Calculated properties

Cd1 S3 Zn2 in P6₃mc, #186, Au on the Zn site (site 2 of 2), substituted fraction x = 1/16 | PET-OMat-S (machine-learned potential) | ΔE_sub 2.3 eV
ordered La₄As₂.₅P₀.₅ in I4̄, #82, Zr on the La site (9-fold site), substituted fraction x = 1/16 | r2SCAN meta-GGA (remark: doubtful) | ΔE_sub 1.3 eV
beta-TaNO, Y on the Ta site, substituted fraction x = 1/8 | DFT-LDA (remark: doubtful: it includes the strain energy of another functional's geometry) | ΔE_sub 2.2 eV
IrCuAl2 in Fm-3m, Zn substituting for Al, 1 in 16 | AM05 (remark: doubtful: it includes the strain energy of another functional's geometry) | ΔE_sub 0.7 eV
ordered In₀.₂₅Ga₀.₇₅P₀.₇₅Sb₀.₂₅ in Pm, #6, Pb on the In site, substituted fraction x = 1/4 | WC (remark: doubtful: it includes the strain energy of another functional's geometry) | ΔE_sub 1.2 eV
MAX-phase V₂GaC, Ge on the Ga site, substituted fraction x = 1/8 | GAM | ΔE_sub 0.2 eV
Au in C2/m, #12, substitutional Pt (site 2 of 2), substituted fraction x = 1/27 | r2SCAN+D3(BJ)-ATM (remark: doubtful: it includes the strain energy of another functional's geometry) | ΔE_sub 0.1 eV
B1 Ta1 in Cmcm, #63, Ti on the Ta site, substituted fraction x = 1/14 | HSE06 hybrid DFT | ΔE_sub -0.4 eV
Ge4 La1 Ni6 in P6̄m2, #187, In on the Ge site (9-fold site), substituted fraction x = 1/12 | optB88-vdW (remark: doubtful: it includes the strain energy of another functional's geometry) | ΔE_sub 0.9 eV
1T-HfTe₂, Na on the Hf site, substituted fraction x = 1/9 | optPBE-vdW | ΔE_sub 2.2 eV
Hf2 Pt9 Zn1 in P4/mmm, #123, Sc on the Hf site, substituted fraction x = 1/8 | PET-MAD-S 1.6 (machine-learned potential) | ΔE_sub 0.1 eV
Cs1 Hg1 Li1 Se2 in I4̄m2, #119, Mg on the Li site, substituted fraction x = 1/5 | DFT-LDA (remark: doubtful: it includes the strain energy of another functional's geometry) | ΔE_sub 0.8 eV
Ag1 Ga1 La4 in P4/mcc, #124, Hf on the La site, substituted fraction x = 1/16 | r2SCAN+SOC | ΔE_sub 1.0 eV
HfS3 in P21/m, Ga substituting for S (site 2 of 3), 1 in 24 | HSE06+D3(BJ) | ΔE_sub 1.8 eV
Ge1 Rh1 Zr4 in I422, #97, Hf on the Zr site, substituted fraction x = 1/16 | DFT (PBEsol) | ΔE_sub 0.1 eV
Mo3 Ta4 in R3m, #160, Nb on the Mo site (next to 1 Mo and 7 Ta), substituted fraction x = 1/12 | BLYP (remark: doubtful: it includes the strain energy of another functional's geometry) | ΔE_sub 0.4 eV
Cs1 Cu1 S1 in Cmcm, #63, Cl on the S site, substituted fraction x = 1/12 | r2SCAN+rVV10 | ΔE_sub 1.2 eV
B8 AlAs, Ge on the As site, substituted fraction x = 1/36 | HSE06 hybrid DFT (remark: doubtful: it includes the strain energy of another functional's geometry) | ΔE_sub 1.4 eV
In2AlAs2Sb in I-4m2, Se substituting for As, 1 in 10 | r2SCAN+SOC (remark: doubtful) | ΔE_sub 0.1 eV
In2 O6 Sn1 Sr1 in R3, #146, Ga on the Sn site, substituted fraction x = 1/4 | HSE06 hybrid DFT (remark: doubtful: it includes the strain energy of another functional's geometry) | ΔE_sub 2.4 eV
L12 TiIr₃ in Pm3̄m, #221, Mn on the Ti site, substituted fraction x = 1/8 | HSE06 hybrid DFT (remark: doubtful) | ΔE_sub 3.0 eV
Ru1 Sn3 Sr1 in I4mm, #107, Pb on the Sn site (6-fold site), substituted fraction x = 1/15 | HSE06 hybrid DFT | ΔE_sub 0.4 eV
In1 Sn1 Zr2 in P4/mmm, #123, Cd on the In site, substituted fraction x = 1/8 | PET-OMat-S (machine-learned potential) | ΔE_sub 0.2 eV
S8 Ta1 W3 in Imm2, #44, P on the S site (site 4 of 4), substituted fraction x = 1/16 | r2SCAN+D3(BJ)-ATM (remark: doubtful: it includes the strain energy of another functional's geometry) | ΔE_sub 2.1 eV